First-principles data

| Compound | Symmetry | Case | Theory | Remark | Result |
|---|---|---|---|---|---|
| iodine-modified NiSi(010) (initially bare, 10.6 adsorbed I/nm², Pnma indexing with b as the smallest lattice constant) | - | in-plane supercell area: 1.13 nm2 | r2SCAN+rVV10 | a rebuilt layer, which a real surface needn't reach; the starting surface has a lower form | E$_{vac}$ − E$_{F}$ 4.89 eV; work function change relative to the unmodified surface 0.11 eV |
| clean (100)-oriented TiN surface | - | full inhibitor layer of pivalic acid (bound by tBuCOOH → C5H9O2* + ½ H2), 1.78 nm² supercell, coverage of 3.9 molecules/nm² | r2SCAN+rVV10 | its electronic state is in doubt | work function φ 3.09 eV |
| Au | Fm-3m | free-standing 0.62 nm thick (100) film, 3 atomic layers | PBEsol on rescaled r2SCAN geometries | this method missed its lab check on elements' work functions | electron work function 5.27 eV |
| adlayer of MoCp on Si-terminated hexagonal MoSi2(10-11) | - | periodic surface cell of 1.07 square nanometres | rev-vdW-DF2 | the surface itself rearranges; at best metastable in rev-vdW-DF2 | Φ(θ = 3.7 nm⁻²) 3.74 eV; layer-averaged Bader charge of the adsorbates at a surface density of 3.7 nm⁻² 0.10 e |
| pseudomorphic Os on Ir(100) | - | 3 monolayers | r2SCAN+rVV10 | - | work function, φ 5.38 eV; shortest distance between the first layer and substrate Ir atoms 2.67 Å; Bader atomic charge averaged over the first layer 0.11 e; top-layer spin magnetic moment per atom (Hirshfeld, absolute value) 0.00 μB; ε$_{d}$ − E$_{F}$ (top layer) -1.59 eV |
| Br-covered Mo(110) surface (atomic Br adlayer) | - | periodic surface cell of 1.12 square nanometres | rev-vdW-DF2 | - | Φ(θ = 0.9 nm⁻²) 4.72 eV; layer-averaged Bader charge of the adsorbates at a surface density of 0.9 nm⁻² -0.51 e; Φ(θ = 1.8 nm⁻²) 4.61 eV; layer-averaged Bader charge of the adsorbates at a surface density of 1.8 nm⁻² -0.51 e; Φ(θ = 3.6 nm⁻²) 4.43 eV; layer-averaged Bader charge of the adsorbates at a surface density of 3.6 nm⁻² -0.52 e |
| pseudomorphic Mg/Zr(0001) | - | 3 ML coverage | r2SCAN+rVV10 | the slab's magnetism may be an artefact | work function, φ 3.99 eV; shortest distance between the first layer and substrate Zr atoms 3.23 Å; top-layer spin magnetic moment per atom (Hirshfeld, absolute value) 0.00 μB |
| Cl/Ag(111) with 10.4 Cl atoms nm⁻² adsorbed on the originally clean surface | - | in-plane supercell area: 0.86 nm2 | rev-vdW-DF2//r2SCAN+rVV10 | a rebuilt layer, which a real surface needn't reach; r2SCAN+rVV10 missed its lab check on level shifts | E$_{vac}$ − E$_{F}$ 5.77 eV; work function change relative to the unmodified surface 1.03 eV |
| pseudomorphic Co on Al(111) | - | 3 monolayers | r2SCAN+rVV10 | - | work function, φ 4.23 eV; shortest distance between the first layer and substrate Al atoms 2.50 Å; top-layer spin magnetic moment per atom (Hirshfeld, absolute value) 2.06 μB; ε$_{d}$ − E$_{F}$ (top layer) -1.93 eV |
| Pt | Fm$\bar{3}$m | freestanding (111) thin film (t = 1.13 nm), 5 ML thick | DFT (PBEsol) | this method missed its lab check on elements' work functions | electron work function 5.81 eV |
| H/Al(110) with 2.2 H atoms nm⁻² adsorbed on the originally clean surface | - | in-plane supercell area: 0.90 nm2 | r2SCAN+rVV10 | this method missed its lab check on level shifts | E$_{vac}$ − E$_{F}$ 4.57 eV; work function change relative to the unmodified surface 0.39 eV |
| bare Cu(100) slab | - | inhibitor layer of aniline (bound by aniline → C6H6N* + ½ H2), 1.01 nm² supercell, coverage of 1.0 molecules/nm² | r2SCAN+rVV10 | - | work function φ 3.72 eV |
| Al-covered Ir(111) surface (atomic Al adlayer) | - | periodic surface cell of 1.03 square nanometres | rev-vdW-DF2 | - | Φ(θ = 13.6 nm⁻²) 4.57 eV; layer-averaged Bader charge of the adsorbates at a surface density of 13.6 nm⁻² 1.01 e; Φ(θ = 15.5 nm⁻²) 4.56 eV; layer-averaged Bader charge of the adsorbates at a surface density of 15.5 nm⁻² 0.92 e |
| Cl adlayer on the Si-terminated t-WSi$_{2}$(112) surface | - | periodic surface cell of 1.24 square nanometres | rev-vdW-DF2 | the surface itself rearranges | Φ(θ = 10.5 nm⁻²) 5.43 eV; layer-averaged Bader charge of the adsorbates at a surface density of 10.5 nm⁻² -0.69 e |
| layer of O adatoms on the Si-terminated (111) surface of NiSi$_{2}$ | - | periodic surface cell of 1.15 square nanometres | rev-vdW-DF2 | the surface itself rearranges; lies above a mixture of thinner and denser layers in rev-vdW-DF2; may be far too high, as forms that rebuild the surface were set aside | Φ(θ = 10.4 nm⁻²) 5.99 eV; layer-averaged Bader charge of the adsorbates at a surface density of 10.4 nm⁻² -1.50 e |
| Cp/Ru(0001) | - | periodic surface cell of 1.02 square nanometres | rev-vdW-DF2 | - | Φ(θ = 3.9 nm⁻²) 3.60 eV; layer-averaged Bader charge of the adsorbates at a surface density of 3.9 nm⁻² -0.51 e |